First-principles data

compound, space group, theory, volume [Å³/atom]
MgZnO2, P-4m2, DFT (LDA), 11.6
SnMgO2, P4/nmm, DFT (LDA), 14.2